The V_Ge[0] defect in ordered Si₀.₅Ge₀.₅O₂ in Cmmm (under -2.25% of biaxial strain in the (001) plane ({001} on the underlying tetragonal axes), 24-atom cell) was studied in PBEsol+D3(BJ) (remark: doubtful: the moment doesn't fit the electron count, so bands are partly filled on this k-mesh), where its computed widest gap near the Fermi level equals 3.411 eV and its computed gap between filled and empty levels equals 0.000 eV. Au₃Ag₃Sn₂ in P-6m2 was studied in GGA-PBEsol (remark: doubtful), where its density of states within about 0.4 eV of the Fermi level equals 0.313 states/eV per atom. The V_O[0] defect (site 3 of 4) in Ba₂Hf₇O₁₆ in R-3 (25-atom cell) was studied in GGA-PBEsol, where its computed widest gap near the Fermi level equals 2.213 eV and its computed gap between filled and empty levels equals 0.967 eV. Within RPBE, In2Al2Se3S3 in C2 is found to have a computed band gap of 0.91 eV.